* NbC [Fm-3m, No. 225], vacancy-assisted Pt migration, on Nb's site, paired with a vacancy of Nb: r2SCAN meta-GGA QTAIM charge of Pt in the ground-state configuration 0.44 e, m_Pt, lowest-energy state 0 μB, relaxation volume in the lowest-energy state -2.9 Å^3, nearest platinum-carbon separation in the lowest-energy state 2.17 angstrom
* gas-phase dissociation SbH(NEtMe)2 → SbH(NEtMe) + NEtMe: B2GP-PLYP-D3(BJ)//ωB97X-D3(BJ) (remark: not checked against measurements) ΔE_diss(0 K) 2.16 eV
* InAs [F-43m, No. 216], in shear on (110) along [001], other stresses relaxed: r2SCAN meta-GGA shear stress (true) at 21% applied shear strain 7.69 GPa, shear stress (true) at 24.5% applied shear strain 8.68 GPa, shear stress (true) at 26.2% applied shear strain 9.10 GPa, shear stress (true) at 27.1% applied shear strain 9.24 GPa, shear stress (true) at 28% applied shear strain 9.18 GPa
* the gas-phase dissociative electron attachment e⁻ + BMe3(SMe2) → BMe2(SMe2)⁻ (as loosely held pieces) + CH3: r2SCAN-D4//ωB97X-D3(BJ) (remark: not checked against measurements) thermochemical reaction threshold ΔE(0 K) 2.45 eV
* subsurface nitrogen occupying an interstitial position in Cu(100), the most weakly bound atom of an adsorbed layer of 5.1 N atoms/nm² (3 per cell), with the others left on the surface, most stable site 2.15 to 4.3 Å deep: rev-vdW-DF2 vertical position of N above the clean surface's outermost atoms -3.41 angstrom, N–Cu NN distance 1.90 angstrom, distance from N to its nearest N neighbor in the adlayer 3.91 angstrom, AIM atomic charge q_N -1.12 e
* Si0.5Ge0.5(100)(2×1) with one Cl per dimer atom, etch step (*Si)2SiCl2 + Cl(g) → (*Si)SiCl3 + *Si• (Cl• breaking the Si-Si back bond; once the site has reacted with 1 Cl2), at a site where one Si atom starts bonded to Cl at 2.04, Cl at 2.06, Si at 2.33, Si at 2.34 Å, 1.22 nm² cell: HSE06-D3(BJ)//r2SCAN+rVV10 with a CCSD(T) cluster correction (remark: not checked against measurements; includes the strain of a crowded layer; one random arrangement of the alloy; without the halogen atom's spin-orbit coupling) adsorption energy before reaction (negative if bound) -0.17 eV
* an O vacancy near the interface of HfO2/SiO2 on Si(110), 0.5 Å into the amorphous SiO2 from interface 1, the upper (110) face of Si against SiO2, total charge +1, reaction: among the atoms of Si-H-Si, a step that breaks Si-H and forms Si-Si and O-H: HISS (remark: one path at one site in one model; a more direct path may be much lower; more than one step, with one saddle converged; the products have a lower arrangement; not checked against measurements) backward barrier 1.38 eV
* gaseous Si(OtBu)3, name: tris(tert-butoxo)silicon: G0W0@ωB97X-D3(BJ)//ωB97X-D3(BJ) (remark: not checked against measurements) E_B of occupied level 19 (numbered from the HOMO, degenerate levels grouped) 18.6 eV, E_B of occupied level 20 (numbered from the HOMO, degenerate levels grouped) 19.6 eV, E_B of occupied level 21 (numbered from the HOMO, degenerate levels grouped) 22.4 eV, E_B of occupied level 22 (numbered from the HOMO, degenerate levels grouped) 25.0 eV, E_B of occupied level 23 (numbered from the HOMO, degenerate levels grouped) 30.3 eV, E_B of occupied level 24 (numbered from the HOMO, degenerate levels grouped) 31.0 eV
* amorphous InGaO_x (In/Ga = 2/1), O atom (bonded to 3 In and 1 Ga at 1.84 to 2.65 Å), defect-free, quenched sample 5: HSE06 on r2SCAN geometries (remark: such values missed their lab check; a learned potential made the glass) electric quadrupole coupling constant C_Q of the O-17 nucleus -3.59 MHz
* amorphous GaZnO_x (Ga/Zn = 1/1), O atom (bonded to 4 Zn at 1.90 to 1.99 Å), defect-free, quenched sample 6: r2SCAN meta-GGA (remark: such values missed their lab check; a learned potential made the glass) electric quadrupole coupling constant C_Q of the O-17 nucleus -2.33 MHz, EFG asymmetry parameter η 0.65
* dimerized Si(100) (2×1) fully covered by OH/H pairs, one per dimer, with the OH groups in line along one side of the row, F atom (in a molecule with no bond to the surface; bonded to Cl; accepting an H bond from O; one of 2 alike) of intact adsorbed ClF3, coverage 0.85 per nm²: r2SCAN on r2SCAN+rVV10 geometries (remark: the surface is metastable, as it has a lower form; at best metastable, as a reacted form is lower) ground-state partial charge on F from Bader analysis -0.56 e, highest minus lowest initial-state F 1s core-level shift (CLS) among like atoms 0.57 eV
* amorphous InZnO_x (In/Zn = 2/1), O atom (bonded to 3 In and 1 Zn at 1.98 to 2.30 Å) (the lower in coupling of 2 such), defect-free, quenched sample 6: HSE06 on r2SCAN geometries (remark: such values missed their lab check; a learned potential made the glass) electric quadrupole coupling constant C_Q of the O-17 nucleus 1.62 MHz
* the first transition state in the aqueous cleavage of the Si-N bond of SiH(OH)2-NHSiH3 (a cluster model of silicon nitride) by F⁻ with NH4⁺, 3 further explicit waters, etchant at 1 mol/L, its parts already together, associative path; at this point: Si-F forms: ωB97M-V/SMD//B3LYP-D4 Wiberg bond index of the Si–N bond to the leaving group 0.73, intrinsic atomic orbital (IAO) charge on the Si center 1.62 e, IAO partial charge of the leaving nitrogen atom -1.18 e, Si-F WBO (bond being formed) 0.17
* (Sc, Nb) co-doped SrZrO3 perovskite (1 Sc and 1 Nb on Zr sites per 8 f.u.), lowest arrangement found, stress-free, space group P-1, pseudocubic axes a ≤ b ≤ c: DFT-LDA (remark: the same calculation in PBEsol on the r2SCAN+rVV10 structure missed its lab check) ε_∞ along a 4.73, high-frequency relative permittivity ε_∞ in the b direction 4.76, ε_∞ along c 4.78
* α-quartz SiO2(10-10) at a vicinal silanol density of 7.6 nm⁻², reaction O-H* + SiH3(NiPr2) → O-SiH3* + HNiPr2 (first ligand exchange), 1.31 nm² cell: r2SCAN+rVV10 (remark: this method missed its lab check on barriers) E_a (relative to an intermediate) 0.11 eV, ΔE_TS with reactants at infinite separation as reference -0.67 eV, barrier for the back reaction of the adsorbed products 0.33 eV, overall energy barrier including desorption (largest rise from any state to a later one) 0.35 eV
* NH3 adsorbed on Rh(100): r2SCAN+rVV10//rev-vdW-DF2 (remark: the same calculation in rev-vdW-DF2 missed its lab check on binding energies) harmonic ΔG_ads at 200 °C, 10 Pa -0.20 eV, harmonic ΔG_ads at 300 °C, 10 Pa 0.01 eV, harmonic ΔG_ads at 400 °C, 10 Pa 0.22 eV